Calculated properties

According to BEEF-vdW, TiMnS4 in C2/m has a magnetic moment of 0.50 Bohr magnetons per atom.

At the HSE12 level, a (1 1 0) slab of tetragonal Sc₅RhGa₄ in P4/mmm, No. 123 (9.3 Å thin film) shows a work function of 3.84 eV.